DFT results

| compound | space group | system | theory | electron affinity [eV] | observed |
|---|---|---|---|---|---|
| ordered Si0.5Ge0.5 (100) | Pmma | 9.8 Å thick hydrogen-passivated film | HSEsol | 3.29 | - |
| beta-silicon nitride (0001) | - | film thickness 4.4 Å | PBE | 4.62 | Si3N4 (amorphous): electron affinity = 2 eV |
| Li2 Nb1 O6 Ta1 (11-20) | R-3 | film thickness 7.8 Å | PBE | 4.20 | - |
| InGaPAs | R3m | (11-20) surface, 6.2 Å film | HSE06@PBE | 4.39 | - |